Computed values

clinopyroxene CaMgSi2O6, biaxially strained by -1% in the (001) plane | r2SCAN | largest O–ligand distance in the first coordination shell: 1.689 Å | (001) out-of-plane strain: 0.432 %
monoclinic Na6SnWO8 in P2, #3, biaxially strained by +1.2% in the (001) plane | PBEsol | largest O–ligand distance in the first coordination shell: 2.409 Å | (001) out-of-plane strain: -0.392 %
monoclinic ZrMoO5 in Pm, #6, biaxially strained by -2% in the (010) plane | PBEsol | largest O–ligand distance in the first coordination shell: 2.104 Å | (010) out-of-plane strain: 0.272 %
orthorhombic PVO4 in Cmmm, #65, biaxially strained by +1.2% in the (001) plane | PBEsol | largest O–ligand distance in the first coordination shell: 1.748 Å | (001) out-of-plane strain: -0.795 %
AuAlSb4O12 in P2/m, +1.6% biaxial strain in the (010) plane | PBE | largest O–ligand distance in the first coordination shell: 2.302 Å | (010) out-of-plane strain: -1.420 %
SiO2 in C2/c, +1.6% biaxial strain in the (010) plane | PBE | largest O–ligand distance in the first coordination shell: 1.639 Å | (010) out-of-plane strain: 0.647 %
orthorhombic ordered Mg0.5Zn0.5O in Pmc21, #26 | PBEsol | largest O–ligand distance in the first coordination shell: 1.984 Å
orthorhombic ordered TiSn0.5Si0.5O4 in Pmmm, #47, pressure: 16 GPa | r2SCAN | largest O–ligand distance in the first coordination shell: 2.020 Å | relative volume change: -5.691 %